Simulation summary

| Formula | Symmetry | Method | Result |
|---|---|---|---|
| HgCdO$_2$ (11$\bar{1}$) (C2/m)/Ca$_2$GeO$_4$ (100) (Pnma) | - | r²SCAN+rVV10 with HSE06 band edges | hole barrier from HgCdO$_2$ into Ca$_2$GeO$_4$ 0.946 eV; electron barrier from Ca$_2$GeO$_4$ into HgCdO$_2$ -2.66 eV |
| orthorhombic MgIn$_2$SnN$_4$ | #31 | r2SCAN | heat of formation -0.30 eV per atom |